{"compound": "B1 Fe14 Y2", "space_group": "P42/mnm", "method": "r²SCAN+SOC", "total spin magnetisation (μ₀M_spin) [T]": 1.69, "measured": "saturation magnetisation = 1.38 T"}
{"compound": "TaFe4Pt", "space_group": "F-43m", "method": "r²SCAN+SOC", "total spin magnetisation (μ₀M_spin) [T]": 1.37}
{"compound": "Lu6Mn23", "space_group": "Fm-3m", "method": "r²SCAN+SOC", "total spin magnetisation (μ₀M_spin) [T]": 0.82, "measured": "saturation moment per atom = 0.317 μB"}
{"compound": "Fe2 Zn1", "space_group": "Cmcm", "method": "r²SCAN+SOC", "total spin magnetisation (μ₀M_spin) [T]": 1.58}
{"compound": "Co1 Cu1 Sc1 Zr1", "space_group": "F-43m", "method": "r²SCAN+SOC", "total spin magnetisation (μ₀M_spin) [T]": 0.07}
{"compound": "FeNi12Ge3", "space_group": "P4/mmm", "method": "r²SCAN+SOC", "total spin magnetisation (μ₀M_spin) [T]": 0.43}
{"compound": "B1 Co1 Fe1", "space_group": "Fmmm", "method": "r²SCAN+SOC", "total spin magnetisation (μ₀M_spin) [T]": 1.61}
{"compound": "C1 Cl2 Gd1 Sc1", "space_group": "P3m1", "method": "r²SCAN+SOC", "total spin magnetisation (μ₀M_spin) [T]": 0.81}